We ran PBEsol (partly with r²SCAN force constants) + T-matrix and Boltzmann transport on Pt on Zn's site in wurtzite ZnO (P63mc) (charge -1, 1 unpaired electron, Pt relaxed off the site, no free-carrier scattering, 1e20 defects/cm³, averaged over directions) (remark: the same calculation in r2SCAN missed its lab check on dopants that give free carriers; the defect's scattering is probably a little low; leaves out scattering by the defect's spin or reorientation) and found that its κ_lat at 300 K with the defect modeled as a pure force-constant perturbation is 24.1 W/m·K.

We ran r²SCAN + T-matrix and Boltzmann transport on substitutional hydrogen on the selenium site in zinc blende ZnSe (charge +1, H relaxed off the site, no free-carrier scattering) (remark: this method missed its lab check on dopants that give free carriers; the defect's scattering is probably a little low) and found that its 300 K lattice thermal conductivity at a defect density of 1E17 cm-3 is 18.2 W/m·K, its phonon heat conductivity for 1 × 10¹⁸ defects per cubic centimetre at 300 K is 17.9 W/m·K, its κL at 300 K with 1 × 10¹⁹ defects/cm³ is 16.2 W/m·K, its lattice thermal conductivity at 300 K for a defect concentration of 1 × 10²⁰ cm⁻³ is 9.85 W/m·K and its κ_lat(300 K) at a defect concentration of 1×10²¹ cm⁻³ is 3.86 W/m·K.

We ran PBEsol (partly with r²SCAN force constants) + T-matrix and Boltzmann transport on substitutional sodium on the gallium site in zinc blende gallium antimonide (F-43m) (charge -2, Na relaxed off the site, like an interstitial beside a vacancy, no free-carrier scattering, 1e20 defects/cm³) (remark: the same calculation in r2SCAN missed its lab check on dopants that give free carriers; the defect's scattering is probably a little low; from a small supercell, whose images affect the defect strongly; the host's gap nearly or wholly closes in this functional) and found that its κ_lat at 300 K with the defect modeled as a pure force-constant perturbation is 9.47 W/m·K.

When substitutional boron on the gallium site in alpha-gallium(III) oxide (R-3c) (charge +4, B relaxed off the site, no free-carrier scattering, 1e20 defects/cm³) is calculated with r²SCAN + T-matrix and Boltzmann transport (remark: this method missed its lab check on dopants that give free carriers; the defect's scattering is probably a little low; rough, as an atom is too loosely held to be harmonic), the in-plane (⊥ c) lattice thermal conductivity at 300 K is 8.83 W/m·K and the phonon thermal conductivity parallel to the c-axis at T = 300 K is 10.6 W/m·K.

We ran HSE06 (partly with r²SCAN force constants) + T-matrix and Boltzmann transport on interstitial C in zinc-blende BP (F-43m) (neutral) (remark: the same calculation in r2SCAN missed its lab check; from a small supercell, whose images affect the defect strongly) and found that its 300 K lattice thermal conductivity at a defect density of 1E17 cm-3 is 527 W/m·K, its phonon heat conductivity for 1 × 10¹⁸ defects per cubic centimetre at 300 K is 476 W/m·K, its κL at 300 K with 1 × 10¹⁹ defects/cm³ is 321 W/m·K and its lattice thermal conductivity at 300 K for a defect concentration of 1 × 10²⁰ cm⁻³ is 134 W/m·K.

When substitutional chromium on the aluminum site in wurtzite aluminum nitride (P63mc) (neutral, 3 unpaired electrons, 1e20 defects/cm³, averaged over directions) is calculated with HSE06 (partly with r²SCAN force constants) + T-matrix and Boltzmann transport (remark: the same calculation in r2SCAN missed its lab check; leaves out scattering by the defect's spin or reorientation; from a small supercell, whose images affect the defect strongly; the force constants are rough), the lattice contribution to thermal conductivity at 300 K including boundary scattering with Lb = 20 nm is 29.4 W/m·K, the lattice contribution to thermal conductivity at 300 K including boundary scattering with Lb = 100 nm is 60.0 W/m·K and the lattice contribution to thermal conductivity at 300 K including boundary scattering with Lb = 1000 nm is 93.1 W/m·K.

When a substitutional magnesium impurity in carbon (Fd-3m) (neutral, 2 unpaired electrons) is calculated with r²SCAN + T-matrix and Boltzmann transport (remark: this method missed its lab check; leaves out scattering by the defect's spin or reorientation; rough, as it's largely extrapolated to long waves; rough, as its spin state depends on the k-points; rough, as a distortion around the defect is nearly unstable; sensitive to a small gap between the defect's levels), the κ_lat(300 K) at a defect concentration of 1×10²¹ cm⁻³ is 53.0 W/m·K.

We ran r²SCAN + T-matrix and Boltzmann transport on substitutional lead on the indium site in bixbyite indium(III) oxide (Ia-3) (C2-symmetric In site, charge +1, no free-carrier scattering) (remark: this method missed its lab check on dopants that give free carriers; the defect's scattering is probably a little low) and found that its 300 K lattice thermal conductivity at a defect density of 1E17 cm-3 is 13.4 W/m·K, its phonon heat conductivity for 1 × 10¹⁸ defects per cubic centimetre at 300 K is 13.4 W/m·K, its κL at 300 K with 1 × 10¹⁹ defects/cm³ is 13.3 W/m·K, its lattice thermal conductivity at 300 K for a defect concentration of 1 × 10²⁰ cm⁻³ is 12.3 W/m·K and its κ_lat(300 K) at a defect concentration of 1×10²¹ cm⁻³ is 8.87 W/m·K.

We ran r²SCAN + T-matrix and Boltzmann transport on substitutional lead on the indium site in indium gallium zinc oxide (R3m) (ordered model, charge +1, no free-carrier scattering, 1e20 defects/cm³, averaged over directions) (remark: this method missed its lab check on dopants that give free carriers; the real, disordered material conducts heat much less well) and found that its lattice thermal conductivity at 300 K with defect scattering from the mass difference only is 21.2 W/m·K.

We ran HSE06 (partly with r²SCAN force constants) + T-matrix and Boltzmann transport on the manganese interstitial in alpha-aluminum oxide (R-3c) (charge +3, 2 unpaired electrons, no free-carrier scattering, 1e20 defects/cm³, averaged over directions) (remark: the same calculation in r2SCAN missed its lab check on dopants that give free carriers; the defect's scattering is probably a little low; leaves out scattering by the defect's spin or reorientation) and found that its lattice thermal conductivity κL at 300 K with the defect modeled as a massless force-constant perturbation is 28.2 W/m·K.

We ran r²SCAN + T-matrix and Boltzmann transport on Cu on C's site in 3C-SiC (F-43m) (charge +2, 1 unpaired electron, no free-carrier scattering, 1e20 defects/cm³) (remark: this method missed its lab check on dopants that give free carriers; the defect's scattering is probably a little low; leaves out scattering by the defect's spin or reorientation; may not be converged in the phonon mesh; rough, as its electronic state depends on the k-points) and found that its lattice contribution to thermal conductivity at 300 K including boundary scattering with Lb = 20 nm is 26.6 W/m·K, its lattice contribution to thermal conductivity at 300 K including boundary scattering with Lb = 100 nm is 50.9 W/m·K and its lattice contribution to thermal conductivity at 300 K including boundary scattering with Lb = 1000 nm is 72.1 W/m·K.

We ran HSE06 (partly with r²SCAN force constants) + T-matrix and Boltzmann transport on substitutional sulfur on the nitrogen site in β-silicon nitride (2c (on the threefold axis) N site, charge -1, no free-carrier scattering, 1e20 defects/cm³, averaged over directions) (remark: the same calculation in r2SCAN missed its lab check on dopants that give free carriers; this method makes the pure crystal's conductivity far too high) and found that its lattice thermal conductivity at 300 K with defect scattering from the mass difference only is 167 W/m·K.

We ran PBEsol (partly with r²SCAN force constants) + T-matrix and Boltzmann transport on interstitial Ru in diamond cubic Si (Fd-3m) (neutral, 2 unpaired electrons, 1e20 defects/cm³) (remark: the same calculation in r2SCAN missed its lab check; leaves out scattering by the defect's spin or reorientation; from a small supercell, whose images affect the defect strongly) and found that its lattice contribution to thermal conductivity at 300 K including boundary scattering with Lb = 20 nm is 10.9 W/m·K, its lattice contribution to thermal conductivity at 300 K including boundary scattering with Lb = 100 nm is 18.9 W/m·K and its lattice contribution to thermal conductivity at 300 K including boundary scattering with Lb = 1000 nm is 28.3 W/m·K.

We ran r²SCAN + T-matrix and Boltzmann transport on substitutional lithium on the gallium site in alpha-gallium(III) nitride (neutral, 2 unpaired electrons, 1e20 defects/cm³, averaged over directions) (remark: this method missed its lab check; leaves out scattering by the defect's spin or reorientation; the change in the bonds probably reaches beyond the atoms calculated; sensitive to a small gap between the defect's levels) and found that its lattice thermal conductivity at 300 K with defect scattering from the mass difference only is 163 W/m·K and its κ_lat at 300 K with the defect modeled as a pure force-constant perturbation is 79.9 W/m·K.

When substitutional silicon on the zirconium site in monoclinic zirconium dioxide (P21/c) (neutral, Si relaxed off the site, averaged over directions) is calculated with PBEsol (partly with r²SCAN force constants) + T-matrix and Boltzmann transport (remark: the same calculation in r2SCAN missed its lab check; the host's anharmonic force constants fit less well than usual), the 300 K lattice thermal conductivity at a defect density of 1E17 cm-3 is 10.7 W/m·K, the phonon heat conductivity for 1 × 10¹⁸ defects per cubic centimetre at 300 K is 10.7 W/m·K, the κL at 300 K with 1 × 10¹⁹ defects/cm³ is 10.4 W/m·K, the lattice thermal conductivity at 300 K for a defect concentration of 1 × 10²⁰ cm⁻³ is 8.37 W/m·K and the κ_lat(300 K) at a defect concentration of 1×10²¹ cm⁻³ is 4.36 W/m·K.

When substitutional boron on the zinc site in zinc telluride (F-43m) (charge +1, no free-carrier scattering, 1e20 defects/cm³) is calculated with HSE06 (partly with r²SCAN force constants) + T-matrix and Boltzmann transport (remark: the same calculation in r2SCAN missed its lab check on dopants that give free carriers; the defect's scattering is probably a little low), the κ_lat at 300 K with the defect modeled as a pure force-constant perturbation is 14.2 W/m·K.

When the zinc interstitial in zinc blende gallium(III) arsenide (charge +1, 1 unpaired electron, no free-carrier scattering) is calculated with HSE06 (partly with r²SCAN force constants) + T-matrix and Boltzmann transport (remark: the same calculation in r2SCAN missed its lab check on dopants that give free carriers; the defect's scattering is probably a little low; leaves out scattering by the defect's spin or reorientation; from a small supercell, whose images affect the defect strongly), the 300 K lattice thermal conductivity at a defect density of 1E17 cm-3 is 46.1 W/m·K, the phonon heat conductivity for 1 × 10¹⁸ defects per cubic centimetre at 300 K is 45.6 W/m·K, the κL at 300 K with 1 × 10¹⁹ defects/cm³ is 41.7 W/m·K, the lattice thermal conductivity at 300 K for a defect concentration of 1 × 10²⁰ cm⁻³ is 27.3 W/m·K and the κ_lat(300 K) at a defect concentration of 1×10²¹ cm⁻³ is 11.7 W/m·K.

We ran HSE06 (partly with r²SCAN force constants) + T-matrix and Boltzmann transport on substitutional lanthanum on the beryllium site in wurtzite beryllia (charge +1, no free-carrier scattering, 1e20 defects/cm³) (remark: the same calculation in r2SCAN missed its lab check on dopants that give free carriers; the defect's scattering is probably a little low) and found that its in-plane (⊥ c) lattice thermal conductivity at 300 K is 115 W/m·K and its phonon thermal conductivity parallel to the c-axis at T = 300 K is 125 W/m·K.

We ran PBEsol (partly with r²SCAN force constants) + T-matrix and Boltzmann transport on substitutional manganese on the tin site in rutile stannic oxide (neutral, 3 unpaired electrons, averaged over directions) (remark: the same calculation in r2SCAN missed its lab check; leaves out scattering by the defect's spin or reorientation) and found that its 300 K lattice thermal conductivity at a defect density of 1E17 cm-3 is 38.4 W/m·K, its phonon heat conductivity for 1 × 10¹⁸ defects per cubic centimetre at 300 K is 38.3 W/m·K, its κL at 300 K with 1 × 10¹⁹ defects/cm³ is 37.7 W/m·K, its lattice thermal conductivity at 300 K for a defect concentration of 1 × 10²⁰ cm⁻³ is 33.2 W/m·K and its κ_lat(300 K) at a defect concentration of 1×10²¹ cm⁻³ is 20.2 W/m·K.

When substitutional cobalt on the silicon site in zinc blende Ge0.5Si0.5 (F-43m) (ordered model, neutral, 1 unpaired electron) is calculated with PBEsol (partly with r²SCAN force constants) + T-matrix and Boltzmann transport (remark: the same calculation in r2SCAN missed its lab check; leaves out scattering by the defect's spin or reorientation; rough, as its electronic state depends on the k-points; the real, disordered material conducts heat much less well), the 300 K lattice thermal conductivity at a defect density of 1E17 cm-3 is 107 W/m·K, the phonon heat conductivity for 1 × 10¹⁸ defects per cubic centimetre at 300 K is 96.5 W/m·K, the κL at 300 K with 1 × 10¹⁹ defects/cm³ is 67.5 W/m·K and the lattice thermal conductivity at 300 K for a defect concentration of 1 × 10²⁰ cm⁻³ is 30.7 W/m·K.